Compound  Symmetry  System  Method  Remark  Result
BaMg2FeH8  P-3m1  -  r²SCAN  -  Fe–H nearest-neighbor distance 1.56 Å; Mg–H nearest-neighbor distance 1.91 Å; Ba–H nearest-neighbor distance 2.73 Å
GaAl(BO3)2  R-3  -  r²SCAN  -  B–O nearest-neighbor distance 1.38 Å; Al–O nearest-neighbor distance 1.92 Å; Ga–O nearest-neighbor distance 2.00 Å
Ba3Sb2  P-3m1, #164  -  r²SCAN+rVV10  -  square root of the per-axis mean-square displacement (MSD) of Ba at 0 K 0.046 Å; square root of the per-axis mean-square displacement (MSD) of Sb at 0 K 0.043 Å
Ti3O3N2  Cmcm, #63  -  r²SCAN + SOC  -  intrinsic carrier conc. (T = 900 K) 1.6e+15 per cm³
PbFCl-type TbOCl  -  positive charge carriers (holes)  HSE06  -  Seebeck coefficient (1e+18 cm⁻³ doping, 300 K) 670 μV K⁻¹; Seebeck coefficient (1e+19 cm⁻³ doping, 300 K) 472 μV K⁻¹; Seebeck coefficient (1e+20 cm⁻³ doping, 300 K) 280 μV K⁻¹; Seebeck coefficient (1e+21 cm⁻³ doping, 300 K) 136 μV K⁻¹
α-NaVO3  C2/c  -  r²SCAN  -  mean on-site force constant Φii of Na 51 N/m; mean on-site force constant Φii of V 796 N/m; mean on-site force constant Φii of O 261 N/m
Ag3CrO4F  P-43m  -  r²SCAN  -  mean vibrational wavenumber of the Ag sublattice 69 cm-1; mean vibrational wavenumber of the Cr sublattice 423 cm-1; mean vibrational wavenumber of the O sublattice 402 cm-1; mean vibrational wavenumber of the F sublattice 189 cm-1
Eu2BN2Br  R-3m, #166  -  r²SCAN  -  F_vib including zero-point energy at 50 K 61 meV per atom; F_vib including zero-point energy at 100 K 57 meV per atom; F_vib including zero-point energy at 200 K 38 meV per atom; F_vib including zero-point energy at 298 K 11 meV per atom; F_vib including zero-point energy at 600 K -111 meV per atom; F_vib including zero-point energy at 1000 K -327 meV per atom
BaLi2SiSe4  I-42m, #121  -  r²SCAN+rVV10  -  u_rms,∥c(Li, 298 K) 0.187 Å; root-mean-square displacement of lithium perpendicular to the c axis at 298 K 0.142 Å; u_rms,∥c(Ba, 298 K) 0.101 Å; root-mean-square displacement of barium perpendicular to the c axis at 298 K 0.107 Å; u_rms,∥c(Si, 298 K) 0.100 Å; root-mean-square displacement of silicon perpendicular to the c axis at 298 K 0.093 Å
DyLiO2  Pnma, #62  -  r²SCAN  -  ω_max 708 cm-1; highest zone-center longitudinal optical phonon frequency 708 cm-1; ⟨ωph⟩ 338 cm-1; equivalent Debye temperature for the first phonon frequency moment 648 K; largest frequency gap in the phonon band structure 0 cm-1; zero-point energy 62.8 meV per atom
Li2Sn(OH)6·2H2O  P21/c, #14  electron transport  HSE06 + SOC  -  Seebeck coefficient (1e+18 cm⁻³ doping, 600 K) -499 μV K⁻¹; Seebeck coefficient (1e+19 cm⁻³ doping, 600 K) -303 μV K⁻¹; Seebeck coefficient (1e+20 cm⁻³ doping, 600 K) -129 μV K⁻¹
AlCu4  P213, #198  -  r²SCAN + SOC  The undoped crystal's own electrons and holes change the coefficient by 10 μV/K or more up to 10²¹ per cm³ at 300 K, up to 10²¹ at 600 K and up to 10²¹ at 900 K, and the second set's often at heavier doping and lower temperature too. Those values hang on the overlap, and on giving electrons and holes the same relaxation time. r2SCAN can close a real gap. HSE06 gives these bands no gap  Seebeck coefficient α at room temperature without doping 4 μV K⁻¹; Seebeck coefficient α at 600 K without doping 4 μV K⁻¹; Seebeck coefficient α at 900 K without doping 3 μV K⁻¹